First-principles data

compound & symmetry & theory & lowest optical-branch frequency at the BZ center (negative for an imaginary mode) [1/cm] \\
\hline
Sr2AlGeAs & P21/m & PET-OMat-S (machine-learned potential) & 49.34 \\
PdSr₃P₄ & #71 & DFT (PBEsol) & 79.15 \\